crystal & space group & case & theory & remark & Tr(Δρ0)/(3c) (c → 0) [μΩ cm per at.%] \\
\hline
TiSi2 & Cmcm & interstitial C & RPBE + defect scattering theory & not checked against measurements & 22.7 \\